Computed values

harmonic transition-state theory on rev-vdW-DF2 gives the decomposition step of surface-bound cyclic C(CHC)CH(O)CHCHCHCH to cyclic C(CHC)CH(O)CCHCHCH plus adsorbed H on Ru(10-15) (remark: this method missed its lab check on barriers) a log10 of the forward rate constant in s⁻¹ at 200 °C of -2.3, a log10 of the forward rate constant in s⁻¹ at 300 °C of 0.4, a log10 of the forward rate constant in s⁻¹ at 400 °C of 2.3 and a log10 of the backward rate constant in site⁻¹ s⁻¹ at 300 °C and unit coverages of 3.5.

harmonic transition-state theory on r²SCAN+rVV10//rev-vdW-DF2 gives the reaction CCHCHCHO* + O* → CCHCCHO* + OH* on Mo(321) (remark: the same calculation in rev-vdW-DF2 missed its lab check on barriers) a log10 of the forward rate coefficient in s⁻¹ per surface site at 200 °C, for unit coverages of the reactants of -4.9, a log10 of the forward rate coefficient in s⁻¹ per surface site at 300 °C, for unit coverages of the reactants of -1.8, a log10 of the forward rate coefficient in s⁻¹ per surface site at 400 °C, for unit coverages of the reactants of 0.4 and a log10 of the backward rate constant in site⁻¹ s⁻¹ at 300 °C and unit coverages of 1.3.

harmonic transition-state theory on r²SCAN+rVV10//rev-vdW-DF2 gives the surface reaction RhCl2_ads → RhCl_ads + Cl_ads on Rh(211) with 5.6 × 10¹⁴ cm⁻² of preadsorbed CO (1.07 nm² cell) (remark: the same calculation in rev-vdW-DF2 missed its lab check on clean surfaces' barriers; the slab's lower magnetic state isn't used) a log10 of the forward rate constant in s⁻¹ at 200 °C of 8.8, a log10 of the forward rate constant in s⁻¹ at 300 °C of 9.5, a log10 of the forward rate constant in s⁻¹ at 400 °C of 9.9 and a log10 of the backward rate constant in site⁻¹ s⁻¹ at 300 °C and unit coverages of 9.2.

harmonic transition-state theory on r²SCAN+rVV10//rev-vdW-DF2 gives the reaction SiF(CH3)2* → Si(CH3)2* + F* on Ir(111) (remark: the same calculation in rev-vdW-DF2 missed its lab check on barriers) a log10 of the forward rate constant in s⁻¹ at 200 °C of -0.5, a log10 of the forward rate constant in s⁻¹ at 300 °C of 1.8, a log10 of the forward rate constant in s⁻¹ at 400 °C of 3.5 and a log10 of the backward rate constant in site⁻¹ s⁻¹ at 300 °C and unit coverages of 9.9.